First-principles data

gas-phase bond fission H2S2 → 2 SH, parent molecule: disulfane by r²SCAN-D4//ωB97X-D3(BJ) (remark: not checked against measurements) -> bond dissociation energy at 0 K 2.63 eV
orthorhombic GeSe, Ru_i defect by G0W0 from r²SCAN + r²SCAN+rVV10 relaxation energies (remark: a lower state may be missing; less sure for a partly filled d or f shell; a charge may not be stable; not converged with the cell's size; not checked against measurements) -> transition level above valence band (0/-1) 0.92 eV, transition level above valence band (-1/-2) 0.99 eV
AlCo (space group #221), self-supporting film (orientation (100), thickness 0.71 nm), 5 atomic layers, both faces Al-terminated, 300 K, current along [010] by RPBE on rescaled PBEsol geometries (remark: not checked against measurements) -> ballistic conductance per width 7.46 G₀/nm, ballistic conductance per cross-sectional area 0.805 ×10¹⁵ S/m², ratio to the bulk's ballistic conductance per area 1.72, ratio to the bulk's conductivity (at the same constant relaxation time) 2.01, share of the ballistic conductance in the majority spin channel 81 %
C-type O3Sc2, H hopping between interstitial positions, path: the lowest for long-range travel, charge +1 by HSE06 hybrid DFT (remark: not checked against measurements) -> migration barrier 0.93 eV, migration volume (positive if pressure raises the barrier) 1.0 Å³, slope of the migration barrier with tensile biaxial strain in the (001) plane (minimum over orientations) -52 meV/%, slope of the migration barrier with tensile biaxial strain in the (001) plane (maximum over orientations) 39 meV/%, slope of the migration barrier with tensile strain under uniaxial stress along [110] (minimum over orientations) -33 meV/%, slope of the migration barrier with tensile strain under uniaxial stress along [110] (maximum over orientations) 19 meV/%